## polar orthorhombic (Pca21) ZrO2 with Nb on 6.25% of the cation sites and N on 3.12% of the anion sites, stress-free, one quasi-random Zr30Nb2O62N2 cell
r2SCAN+rVV10 results
effective coordination number of niobium: 6.2
d_mean(Nb), bond length: 2.052 Å
effective coordination number of zirconium: 6.7
d_mean(Zr), bond length: 2.147 Å
effective coordination number of oxygen: 3.4
d_mean(O), bond length: 2.140 Å